crystal  symmetry  method  formation energy from the elements [eV/atom]
ThRu2P2  No. 62  r²SCAN  -1.14
Cs2SiSe4  No. 12  r²SCAN  -1.04
Ca3Mg4Ga4  No. 71  r²SCAN  -0.37
FeCo2Sn4  No. 12  r2SCANh  0.14
Cu5Si  No. 189  r2SCAN+rVV10  -0.06
CdBe4Te5  I-4  r2SCAN+rVV10  -0.45
HfPdAu2  Pmmn  r²SCAN  -0.65
La2C2S  No. 15  r²SCAN  -1.20